Computed values

Crystal, System, Theory, Remark, ΔSBH for electrons (positive = increase in effective work function) [eV]
H replacing O in the TaN(001) / a-HfO2 / TaN(001) stack, "1.7 Å from the outermost electrode layer at interface 1, site with 3 Hf + 1 Ta nearest neighbours, areal density 8.0×10¹³ cm⁻²", DFT (PBEsol), one site in one model; only its sign was checked against measurements, -0.15